## Bi<sub>12</sub>NiGa<sub>11</sub>O<sub>48</sub> (Cmmm)
HSE06 results
remark: the magnetic order is undecided
magnetic moment per atom: 0.04 μ_B/atom

## Ga<sub>4</sub>Sb<sub>3</sub>Se<sub>4</sub> (P312)
the study of doping limits (r2SCAN+rVV10, against HSE06's band edges) results
E<sub>pin</sub>(p-type) − E<sub>VBM</sub>: -1.34 eV
upper limit of the Fermi level under n-type doping, measured down from the CBM: 0.08 eV

## Hf<sub>2</sub>VMoSi<sub>2</sub> (P-4m2)
r2SCAN results
remark: the magnetic order is undecided
largest atomic magnetic moment: 0.27 μ_B
μ_0M_s: 0.00 T
absolute DOS spin polarization at E<sub>F</sub>: 0.00 %
energy change from FM to the most stable non-FM ordering: -2 meV per magnetic atom

## Cu<sub>11</sub>Hg<sub>6</sub>ZnSn<sub>5</sub>BTe<sub>24</sub> (P1)
HSEsol results
calculated band gap E<sub>g</sub>: 0.51 eV

## K<sub>2</sub>Pt<sub>2</sub>In (C2/c)
r2SCAN+rVV10 results
volume per atom: 26.3 Å3/atom

## NiAs-type manganese(II) telluride
r2SCAN results
E<sub>form</sub>: -0.56 eV/atom
experiment: formation enthalpy -26.6 kcal/mol (298 K, calorimetry)

## Cs2PbZnO4 (Pc)
r2SCAN results
magnetic moment per atom: 0.00 μ_B/atom

## VW<sub>4</sub>Ge<sub>2</sub>Si(321) (I4/mcm)
r2SCAN results
specific surface energy: 2.10 J m-2

## PdSb<sub>32</sub>O<sub>47</sub> (P1)
r2SCANh results
volume per atom: 17.3 Å3/atom

## Hf<sub>4</sub>MoGe<sub>3</sub>(411) (I4/mcm)
r2SCAN results
specific surface energy: 1.96 J m-2

## BaAl2As2 (P21/c)
LDA results
magnetic moment per atom: 0.00 μ_B/atom

## Cd<sub>2</sub>SbBr<sub>2</sub>(011) (P2<sub>1</sub>/c), against: TiO2
r2SCAN+rVV10 results
E<sub>vac</sub> − E<sub>VBM</sub> (semilocal DFT): 5.11 eV
semilocal electron affinity χ = E<sub>vac</sub> − E<sub>C</sub>: 3.97 eV

## PaOI3 (C2/m), (20-3) surface
r2SCAN+rVV10 results
specific surface energy: 0.14 J m-2

## MoSi<sub>2</sub>O<sub>7</sub> (P4/mnc)
r2SCAN+U results
calculated band gap E<sub>g</sub>: 3.93 eV

## Ti<sub>4</sub>Si<sub>3</sub>As<sub>5</sub>(001) (P-42m)
r2SCAN results
WF: 5.10 eV

## Pr<sub>2</sub>ZrIr (P4/nmm)
r2SCAN results
E<sub>form</sub>: -0.51 eV/atom

## kyawthuite (bismuth antimonate)
DD-RSH-CAM with spin-orbit coupling results
calculated band gap E<sub>g</sub>: 4.91 eV

## Zr<sub>2</sub>Nb<sub>2</sub>Mn<sub>3</sub>Fe<sub>3</sub>Si<sub>2</sub>(11-22) (P-6m2)
r2SCAN results
specific surface energy: 2.19 J m-2

## Y<sub>2</sub>ThNi<sub>2</sub> (Pnnm)
r2SCAN results
bulk modulus B: 64 GPa

## Sc<sub>3</sub>RuC<sub>4</sub> (Immm)
r2SCAN results
magnetic moment per atom: 0.00 μ_B/atom

## Zr<sub>3</sub>In(321) (Pm-3n)
r2SCAN results
specific surface energy: 1.78 J m-2

## RbBaCuSnSe<sub>4</sub> (I-4)
HSE06 results
volume per atom: 30.5 Å3/atom

## Ba<sub>4</sub>Sb<sub>2</sub>O (Pcca)
r2SCAN results
optical dielectric constant calculated with r2SCAN: 7.31

## SrPtSn(11-21) (P-62m), slab: large
RPBE results
remark: relaxed again to a volume 9% larger than its try's
H adsorption energy (RPBE): -0.19 eV
CH<sub>3</sub> adsorption energy (RPBE): 0.80 eV
RPBE adsorption energy of H relative to that of CH<sub>3</sub>: -0.99 eV